r2SCAN on r2SCAN+rVV10 geometries run on Ir(111), with a quarter layer of O in fcc hollows (2×2), surface Ir atom (bonded to 9 Ir, and to F of the adsorbate; 1.2 Å below the adsorbate-free surface's top heavy atom; one of 2 alike) beside intact adsorbed TiF4, coverage 0.98 per nm² (remark: partly dissociated, with a bond stretched by over 18%; a bond of the surface opens) finished: ground-state Bader charge of Ir = 0.23 e, QTAIM charge of Ir in the presence of the core hole, including the hole's charge = 0.05 e, peak-to-peak variation of the initial-state iridium 4f7/2 shift among like atoms = 0.18 eV